DFT results

MgFrSb (space group P4/nmm, No. 129)
functional: r²SCAN
shear modulus: 13 GPa
Young's modulus: 31 GPa

NbCd₂Li₃O₆ (space group Fddd, No. 70)
functional: r²SCAN
density: 5.57 g/cm³
energy above competing phases: 79 meV/atom
cohesive energy: 4.62 eV/atom

SnZrO₄ (space group P2/c, No. 13)
functional: PBEsol
volume: 12.2 Å³ per atom

Pd₈Y₂Si₃As₂ (space group Cmce, No. 64)
functional: r²SCAN
energy of formation: -0.89 eV per atom

Y7Th2C3N3F6 (space group P3m1)
functional: r²SCAN
net moment: 0.00 μB per atom

Y₄As₂Te₃ (space group P3̄m1, No. 164)
functional: HSE06
calculated least direct gap: 1.14 eV
calculated band gap with spin-orbit coupling: 0.38 eV

Ca₂C₃ (space group C2/m, No. 12)
functional: r²SCAN
net moment: 0.00 μB per atom

ordered Hg₀.₅Zn₀.₅SnP₂ (space group I4̄, No. 82)
functional: r²SCAN+rVV10
bulk modulus: 73 GPa

Zn₃Ni₂₀B₆ (space group Fm3̄m, No. 225), (311) surface, no spin
functional: r²SCAN
surface energy: 2.54 J/m²

Ti₂Ag₃S₆ (space group R3̄, No. 148)
functional: r²SCAN+rVV10
shear modulus: 10 GPa
Young's modulus: 29 GPa

AlHf₃ (space group Pm3̄m, No. 221), (221) surface
functional: r²SCAN
work function: 3.87 eV

TiAl₆Cu₁₀Te₁₆ (space group I4̄3m, No. 217)
functional: r²SCAN+rVV10
volume: 26.1 Å³ per atom

Mo₂V₂AuAgO₁₂ (space group P2/c, No. 13)
functional: r²SCAN+U
net moment: 0.00 μB per atom

Pd₃Co₂Fe (space group Cmmm, No. 65)
functional: r²SCAN
density: 10.20 g/cm³
energy above competing phases: 81 meV/atom
cohesive energy: 4.43 eV/atom
states at Fermi level: 0.62 per eV per atom

Zr3TlC2S2 (space group R-3m)
functional: r²SCAN
volume: 17.5 Å³ per atom

CdSc₄HfAs₆O₂₄ (space group Cm, No. 8)
functional: r²SCAN
energy of formation: -2.31 eV per atom